DFT results

ordered Hf₀.₅Zr₀.₅O₂ (Pc), vacancy–vacancy complex (V_O–V_Zr), O site, 2 Hf + 1 Zr neighbours at a mean 2.11 Å, net moment 1 μB at charge +1 and 0 μB at charge 0, metastable form at charge 0
functional: hybrid DFT (HSE06)
remark: such energies were too low in their lab check
classical (Franck-Condon) emission energy for radiative electron capture at charge +1: 2.43 eV
optical ionization energy (vertical) for electron detrapping from charge 0: 5.56 eV